LuBiO<sub>2</sub>Se (space group No. 11) was studied in r2SCAN+D4, where its atomic volume equals 19 Å3/atom.
Within r2SCANh, KYS<sub>2</sub> (space group No. 166) is found to have a ΔH<sub>f</sub> of -2.2 eV/atom.
Within HSE06, TlLaS<sub>2</sub> (space group No. 166) is found to have a computed minimum vertical gap between the valence and conduction bands of 3.20 eV.
Within PBE, PtIrF<sub>8</sub> (space group No. 4) is found to have a largest atomic magnetic moment of 1.12 μ_B, a magnetisation μ<sub>0M</sub> of 0.00 T and a FM stabilisation energy against the most favourable competing order of -4 meV per magnetic atom.
Sr(HSO<sub>4</sub>)<sub>2</sub>·H<sub>2</sub>O (space group No. 5) was studied in r2SCAN+rVV10, where its atomic volume equals 12 Å3/atom.
Ba3MoO6 (space group P-1) was studied in r2SCAN, where its ΔH<sub>f</sub> equals -2.8 eV/atom.
Within r2SCAN+U, K<sub>2</sub>MnCl<sub>6</sub> (space group No. 225) is found to have a computed minimum vertical gap between the valence and conduction bands of 1.12 eV.
YNi<sub>4</sub>Cd (space group No. 216) was studied in r2SCAN, where its density equals 8.55 g/cm^3, its formation energy ΔE<sub>cp</sub> relative to the most competing phases equals -34 meV/atom, its crystal binding energy relative to isolated atoms equals 4.28 eV/atom and its N(E<sub>F</sub>) equals 0.49 per eV per atom.
MnTcO<sub>4</sub> (space group No. 65) was studied in r2SCAN, where its atomic volume equals 10 Å3/atom.
Within r2SCAN, Th2O2NH (space group P-4m2) is found to have a ΔH<sub>f</sub> of -2.8 eV/atom.
Within HSE06, Na2AgBr3 (space group P-3m1) is found to have a computed minimum vertical gap between the valence and conduction bands of 3.18 eV.
Within HSE06, LiInBr<sub>2</sub> (space group No. 140) is found to have a computed electronic band gap of 1.2 eV.
W<sub>3</sub>Fe<sub>3</sub>C (space group No. 227) was studied in r2SCAN, where its density equals 13.92 g/cm^3, its formation energy ΔE<sub>cp</sub> relative to the most competing phases equals 91 meV/atom, its crystal binding energy relative to isolated atoms equals 6.46 eV/atom and its N(E<sub>F</sub>) equals 0.70 per eV per atom.
Within PBE, KInZrS<sub>4</sub> (space group No. 11) is found to have a density of 3.22 g/cm^3, a formation energy ΔE<sub>cp</sub> relative to the most competing phases of 8 meV/atom and a crystal binding energy relative to isolated atoms of 4.30 eV/atom.
Within r2SCAN+U+rVV10 fit to orders, CdCl2-type MnCl<sub>2</sub> is found to have a magnon bandwidth from energy mapping of 2 meV, a Weiss temperature θ from a fit to spin-configuration energies of 9 K and a spin-wave velocity (total-energy mapping) of 0.2 km s⁻¹. Experiment gives it a Curie-Weiss temperature of -3.3 K (trigonal).
Within r2SCAN+rVV10, Mg<sub>2</sub>PoTe (space group No. 33) is found to have an atomic volume of 35 Å3/atom.